We ran r2SCAN-D4/SMD//B3LYP-D4 on the NH3-promoted aqueous-phase hydrolysis of the Ge-Si linkage in the GeH(SiH3)(OH)-SiH3 cluster representing SiGe (3 additional explicit water molecules, 1 M etchant, associative mechanism) (remark: this method missed its lab check) and found that its Gibbs free energy of the reactant complex relative to the separated reactants at 25 °C is 16.3 kJ/mol, its relative Gibbs energy of intermediate 1 (adduct, 25 °C, separated reactants = 0) is 47.4 kJ/mol, its Gibbs free energy of TS2 (Ge–Si bond cleavage) relative to the separated reactants at 25 °C is 119.2 kJ/mol, its free energy of intermediate 2, with the bond cleaved and a new group on the centre, relative to the isolated reactants at 25 °C is 106.5 kJ/mol, its Gibbs free energy change at 25 °C from the isolated reactants to the third transition state (transfer of hydrogen) is 103.0 kJ/mol and its relative free energy of the product complex (PC) at 25 °C, with the sum of the isolated reactants set to zero is 3.9 kJ/mol.
We ran DD-PBE0 on HSE06 geometries on Co on C's site in C in Fd-3m (charge 0, spin 1/2, about C2v symmetry, nucleus: C with 3 C at 1.48 to 1.52 Å and 1 Co at 1.73 Å, 1.73 Å from the atom with the most spin, mean of 2 alike) and found that its isotropic ¹³C hyperfine coupling constant is 20.0 MHz, its dipolar ¹³C hyperfine coupling constant T (A∥ = a_iso + 2T) is 18.7 MHz and its site spin magnetisation (Voronoi-cell integration) is 0.146 electrons.
When the Si–As complex (Si(Ge)–As(Ge)) in tetragonal germanium dioxide (charge -1, C2v symmetry, atom: the defect's Si, with 6 O as neighbours) is calculated with r²SCAN, the largest eigenvalue of the on-site force-constant matrix (all other atoms held fixed) is 36.4 eV/Å², the self-force constant along the middle principal axis with the rest of the lattice frozen is 28.3 eV/Å² and the on-site force constant along the softest direction (all other atoms fixed) is 13.6 eV/Å².
We ran ωB97M-V/C-PCM//B3LYP-D4 on the aqueous cleavage of the Ti-O bond of Ti(OSiH3)2(OH)-OSiH3 (a cluster model of a silicate of Ti) by acid hydrolysis with H3O⁺ (3 additional explicit water molecules, 1 M etchant, hydrolysis) (remark: this method missed its lab check; the change with temperature is unreliable; the metal has fewer neighbors than in many solids, so may react far more easily than its film; the metal may hold too few waters; ωB97M-V's barriers on metals are below measured ones; forms with a further bridge, which can be much lower, were left out) and found that its log10 of the pseudo-first-order Eyring rate constant per bond in s⁻¹ at 80 °C and 1 mol/L etchant is 3.0 and its log10 of the pseudo-first-order Eyring rate constant per bond in s⁻¹ at 160 °C and 1 mol/L etchant is 2.7.
We ran harmonic transition-state theory on RPBE//rev-vdW-DF2 on the surface reaction SiH3CH3(a) → SiH2CH3(a) + H(a) on the Si termination of Mo3Si(110) in the presence of 17.7 preadsorbed Si atoms per nm² (lateral cell area: 1.35 nm²) (remark: the search may have missed a lower arrangement of the layer) and found that its log₁₀ of the surface reaction probability per collision from the gas phase at 300 °C is -11.8.
We ran PBEsol on r2SCAN+rVV10 geometries on an MFM capacitor at V = 0 (film: Pca21 Hf0.5Zr0.5O2 (001), both electrodes: Mo (110)) (8 cation monolayers, chemically ordered alloy, epitaxially strained bcc Mo, ideal abrupt monodomain, nonpolar reference cubic fluorite, Ti substituted for the electrode metal in the plane next to the film at the top interface, P pointing toward the bottom, away from the top interface) (remark: not checked against measurements) and found that its out-of-plane internal field E_int in the film (positive if parallel to the polarization) is 2.9 MV/cm.
When a Pd interstitial defect in normal spinel magnesium aluminate is calculated with HSE (remark: a lower state may be missing; less sure for a partly filled d or f shell; the host's gap may be too narrow; this method missed its lab check), the charge-state transition level (0/-2) referenced to the VBM is 6.37 eV and the charge-state transition level (0/-2) under the CBM is 0.81 eV.
When the reaction Li(tfac)* → Li vacancy + Li(tfac)(g) (tfac = trifluoroacetylacetonate) at a top Li atom (originally bonded to 5 F) on (100) surface of LiF (A = 1.18 nm² per surface cell) is calculated with r2SCAN+rVV10 (remark: not checked against measurements), the etch product desorption energy is 2.43 eV.
We ran optB88-vdW//rev-vdW-DF2 on PF2O adsorbed on Rh(100) (remark: the same calculation in rev-vdW-DF2 missed its lab check) and found that its reaction energy of formation from gaseous H2O, PH3, HF and H2 is -3.30 eV.
When the O–Si complex (O(i)–Si(Hf)) in HZO in Pc (polar orthorhombic phase, Hf and Zr in alternate (001) planes, charge -2, at a 3-fold site of O, C1 symmetry, local vibrational mode: the highest of 3 found about its light atoms, mainly a stretch of Si-O) is calculated with r²SCAN, the mode kinetic energy fraction on the defect O is 0.56, the mode kinetic energy fraction on the defect Si is 0.24, the fractional contribution to the kinetic energy of the mode from one oxygen atom located 2.46 Å from the defect oxygen is 0.04, the fractional contribution to the kinetic energy of the mode from one oxygen atom located 2.44 Å from the defect oxygen is 0.04 and the fraction of the mode's kinetic energy on one O atom 1.67 Å from the defect Si atom is 0.03.
When the band of the O-H stretch of OH bonded to Si (one mode per cell) at the reacting site before the step Hf-O-H* + ZrCl4 → Hf-O-ZrCl3* + HCl (earlier: HfCl4 binds at O-H and loses Cl as HCl, then H2O replaces the grafted group's Cl with OH, releasing HCl (three times)) on α-cristobalite SiO2(101) with 4.9 single silanols per nm² (1.6 nm² cell) is calculated with r2SCAN+rVV10 (remark: such values missed their lab check in r2SCAN+rVV10), the harmonic frequency ω is 3795 cm⁻¹, the Morse estimate of the anharmonic vibrational wave number is 3608 cm⁻¹ and the harmonic frequency with H replaced by D is 2763 cm⁻¹.
We ran RPBE//rev-vdW-DF2 on the reaction CHOH* → CH* + OH* on Al-terminated Ni2Al3(10-11) and found that its forward activation barrier from the adsorbed reactant is 0.30 eV.